Computed values

Ti2N (space group P42/mnm), Mn migration by the vacancy mechanism, on Ti's site, paired with a vacancy of Ti
functional: RPBE on r2SCAN geometries
magnetic moment of the manganese atom in the minimum-energy configuration: 2.33 μB